First-principles data

* LiAsTeO6 (P321), (10-10) surface: HSE06, as a correction to r²SCAN+rVV10 E_vac − E_VBM (HSE06) 9.94 eV, depth of the HSE06 conduction band minimum below the vacuum level 6.29 eV
* Sc2HfWReOs3 (R3m): r²SCAN volumetric mass density 15.49 g cm⁻³, cohesive energy of the solid 7.21 eV/atom, DOS at E_F 0.446 per eV per atom
* LiCo14Ni6 (P-3m1): r²SCAN weighted surface energy γ̄ (Wulff shape) 1.73 J m⁻², area fraction of the dominant facet family in the Wulff shape 50 %, Wulff shape flatness 1.97, elongation of the equilibrium crystal shape 1, nanoparticle formation energy (size 5 nm) 0.184 eV/atom
* Al3AsP2 (Cmc21): DD-r²SCANH with spin-orbit coupling calculated band-gap energy 2.81 eV
* Si2O3Se (Cm), (110) surface: r²SCAN+rVV10 γ_surf 1.25 J m⁻²
* Mg2Be3(PO4)3(OH)·6H2O (P63), (10-11) surface: r²SCAN γ_surf 0.76 J m⁻²
* Cu16ZnGa15Se16S15I (P1), no spin: r²SCANh volume 20.4 A^3/atom
* Ta3BeB5 (P-62m), (30-32) surface: r²SCAN γ_surf 2.46 J m⁻²